{"formula": "Be2Sn2As3P", "sg": "C2", "xc": "DFT-HSE06", "calculated least direct gap [eV]": 1.52}
{"formula": "BaSr3Ca4Co4(PO4)8", "sg": "P1", "xc": "r2SCAN+U", "net magnetic moment [μB per atom]": 0.00}
{"formula": "Bi2NiO6", "sg": "P42/mnm", "xc": "r2SCAN+U, without spin-orbit coupling, over all directions", "mean electron effective mass [electron masses]": 0.45}
{"formula": "Sr15InGe16O48", "sg": "Fmm2", "xc": "r2SCANh", "calculated band gap [eV]": 0.00}